Simulation summary

Task: estimate the r²SCAN result for ordered Hf₂.₅Ti₀.₅In [I4/mmm, no. 139].
Answer: number of electrons in occupied 5d states per Hf atom 3.1, DOS-weighted average of E − EF over occupied Hf 5d states -1.60 eV, number of electrons in occupied 3d states per Ti atom 2.7, DOS-weighted average of E − EF over occupied Ti 3d states -1.29 eV, number of electrons in occupied 5s states per In atom 1.0 and DOS-weighted average of E − EF over occupied In 5s states -6.18 eV